Simulation summary

Task: estimate the r2SCAN+D3(BJ) result for monoclinic Ba₂Cl₂HgO₂ (space group #12) (on the lattice of Sr2HgO2Cl2).
Answer: mean electronic relative permittivity 3.642 and long-wavelength refractive index (mean over directions) 1.909

Q: What does MS-PBEl give for ZnZr3 (space group Pmmn) (remark: doubtful: it includes the strain energy of another functional's geometry)?
A: The energy of formation is -0.1 eV per atom.

Task: estimate the SevenNet-0+D3(BJ) (machine-learned potential) result for orthorhombic F₂SeTh (space group #59).
Answer: volume 17 Å³ per atom

Q: What does HSE06 give for rhombohedral BaPdZn₂ (space group #166) (+2.4% biaxial strain in the (0001) plane) (remark: without LO-TO splitting)?
A: The top optical phonon is 144 cm⁻¹.